DFT results

## amorphous zirconium-copper-molybdenum-boron (33 at.% Zr, 20 at.% Cu, 7 at.% Mo and 40 at.% B)
DFT (r2SCAN) results
remark: a learned potential made the glass
gravimetric density: 6.674 g cm⁻³
average CN: 10.8
average bond length: 2.611 Å
formation energy per atom: -0.296 eV per atom

## amorphous Al40.5Si34.5Sr15Ti10 oxide
a learned potential results
specific mass: 2.906 g cm⁻³
number density of atoms: 71.38 atoms/nm³
mean coordination of the cations: 4.622

## a-Ca7Zr3
DFT (r2SCAN) results
remark: a learned potential made the glass
gravimetric density: 2.479 g cm⁻³
average CN: 12.2
average bond length: 3.722 Å
formation energy per atom: 0.192 eV per atom

## melt-quenched amorphous Si22.6Al10.9Y8.4O26.8N31.4
r2SCAN+rVV10 results
remark: a learned potential made the glass
gravimetric density: 3.477 g cm⁻³
Young's modulus E: 149 GPa
average cation coordination: 4.50
average bond length: 1.928 Å
formation energy per atom: -2.14 eV per atom

## amorphous Mo61B26Al13
DFT (r2SCAN) results
remark: a learned potential made the glass
gravimetric density: 8.123 g cm⁻³
average CN: 11.8
average bond length: 2.658 Å
formation energy per atom: -0.0317 eV per atom

## melt-quenched amorphous Hf-Ti-La-O (cation ratio Hf:Ti:La = 57:23:20)
r2SCAN+rVV10 results
remark: a learned potential made the glass
gravimetric density: 7.608 g cm⁻³
Young's modulus E: 126 GPa
average cation coordination: 6.41
average bond length: 2.170 Å
formation energy per atom: -3.67 eV per atom

## melt-quenched amorphous Si-Y-O (cation ratio Si:Y = 60:40)
r2SCAN+rVV10 results
remark: a learned potential made the glass
gravimetric density: 3.589 g cm⁻³
Young's modulus E: 80.9 GPa
average cation coordination: 4.97
average bond length: 1.985 Å
formation energy per atom: -3.33 eV per atom

## melt-quenched amorphous antimony-tellurium-selenium (6 at.% Sb, 54 at.% Te and 40 at.% Se)
r2SCAN+rVV10 results
remark: a learned potential made the glass
gravimetric density: 5.312 g cm⁻³
Young's modulus E: 17.7 GPa
average CN: 2.23
average bond length: 2.674 Å
formation energy per atom: 0.0721 eV per atom